With TM, we obtain for V5Ir (space group #65) ((100) biaxial strain, ε = -1.5%) a calculated band-gap energy of 0.00 eV.
With HSE06 hybrid DFT, we obtain for W2S3 (space group #11) ((001) biaxial strain, ε = +1%) a calculated band-gap energy of 0.00 eV.
With GGA-PBEsol, we obtain for ordered RuNi3Si1.5Ge0.5 (space group #6) ((100) biaxial strain, ε = +0.5%) a calculated band-gap energy of 0.00 eV.
With HISS, we obtain for LuInAl2O6 (space group #123) a calculated band-gap energy of 1.73 eV.
Calculations on SnGeS4 (space group P-42c) with GGA-PBEsol yield a calculated band-gap energy of 1.14 eV.
Calculations on Ba2UPbO6 (space group Fm-3m) with HSE06 hybrid DFT yield a calculated band-gap energy of 2.72 eV.
With B3PW91, we obtain for delafossite CuInO2 (space group R-3m) a calculated band-gap energy of 2.08 eV.
Calculations on Cs2Sn2STe2 (space group #12) with CAM-B3LYP yield a calculated band-gap energy of 3.03 eV.
Calculations on Li3SbO4 (space group #139) with GW (G₀W₀@r2SCAN) yield a calculated band-gap energy of 4.15 eV.
With MS-PBEl, we obtain for ScRh4Ga3 (space group #47) a calculated band-gap energy of 0.00 eV.
With DD-PBE0, we obtain for BaSrRhH5 (space group #44) (ε_[100] = -2.4%, uniaxial) a calculated band-gap energy of 0.97 eV.
Calculations on AlIn2Se3 (space group P1) (+1.2% uniaxial strain along [010]) with GW (G₀W₀@r2SCAN) yield a calculated band-gap energy of 2.03 eV.
Calculations on Sc2AsBi (space group #123) with HSE06 hybrid DFT yield a calculated band-gap energy of 0.00 eV.
With LAK, we obtain for GaIn5As3Sb3 (space group #25) (remark: doubtful: the gap is so narrow that the bands may be crossed or inverted) a calculated band-gap energy of 0.11 eV.
Calculations on Hf2TlN (space group #160) with HSE06 hybrid DFT yield a calculated band-gap energy of 0.00 eV.
With GGA-PBEsol, we obtain for Pb2CdSnTe4 (space group Fmmm) (remark: doubtful: it relaxed to a cell whose proportions differ from the given one's by over 8%) a calculated band-gap energy of 0.00 eV.
With PBEsol+DMFT, we obtain for MnRe2O8 (space group #164) ((0001) biaxial strain, ε = +0.5%) (remark: not the ground state) a calculated band-gap energy of 2.90 eV.
With GGA-PBEsol, we obtain for PtPdGe2Si2 (space group #166) a calculated band-gap energy of 0.00 eV.
With DFT-LDA, we obtain for Zr2CoPtSi2 (space group C2/m) a calculated band-gap energy of 0.00 eV.
With GGA-PBEsol, we obtain for La3In3ZrTe8 (space group #166) a calculated band-gap energy of 0.00 eV.
Calculations on Y2O2Te (space group #139) ((110) biaxial strain, ε = +2%) with GGA-PBEsol yield a calculated band-gap energy of 0.98 eV.
With rev-vdW-DF2, we obtain for MnSe2 (space group #166) a calculated band-gap energy of 0.00 eV.
Calculations on In4Al2N3P3 (space group #156) with r2SCAN meta-GGA yield a calculated band-gap energy of 0.00 eV.
With r2SCAN meta-GGA, we obtain for CoIn6 (space group #123) (ε = +2% along [100], all other strain components zero) a calculated band-gap energy of 0.00 eV.
With DFT-LDA, we obtain for ordered CrTa0.5Nb0.5C2 (space group #10) a calculated band-gap energy of 0.00 eV.
Calculations on GaSe2 (space group #1) with DD-r2SCANH yield a calculated band-gap energy of 1.53 eV.
With PBEsol+SOC, we obtain for Y3Ni2MnAl3 (space group P-62m) a calculated band-gap energy of 0.00 eV.
With rMS-RPBEl, we obtain for HfCrN (space group #129) a calculated band-gap energy of 0.00 eV.
With DFT-LDA, we obtain for Ge3Si3C4 (space group R3m) (at 4 GPa) a calculated band-gap energy of 0.00 eV.
Calculations on Mg2CdPbSeTe3 (space group #6) with r2SCANh yield a calculated band-gap energy of 1.95 eV.
Calculations on Sc2YAlN4 (space group #8) (keeping the Sc2InAlN4 lattice) with GGA-PBEsol (remark: doubtful: the gap is so narrow that the bands may be crossed or inverted) yield a calculated band-gap energy of 0.10 eV.
Calculations on MnFeHfSi2 (space group I-4m2) with HSE06 hybrid DFT (remark: doubtful: it relaxed to a cell whose proportions differ from the given one's by over 8%) yield a calculated band-gap energy of 0.00 eV.